With TM, we obtain for Hf3C2 [P-3m1] a formation energy from the elements of -0.89 eV per atom.
With SOGGA, we obtain for Ti6TaAlC4 [P-6m2] a formation energy from the elements of -0.72 eV per atom.
With PBEsol+SOC, we obtain for AuGaTe2 [I-42d] a formation energy from the elements of -0.16 eV per atom.
Calculations on Ta2NiSi2 [Immm] with PBEsol yield a formation energy from the elements of -0.72 eV per atom.